Simulation summary

bond scission in adsorbed SiCl3F yielding SiCl2F* + Cl* on the Si/Ti-terminated (131) plane of the C54 polymorph of TiSi2 (Miller indices for a < b < c) / rev-vdW-DF2 / silicon-chlorine distance in the activated complex (bond being broken): 2.17 Å / magnitude of the imaginary vibrational wavenumber at the saddle point, slab kept rigid: 161 cm^-1 / net atomic Bader charges summed over the adsorbate in the transition state: -0.28 e / ZPE correction to the forward barrier: -0.03 eV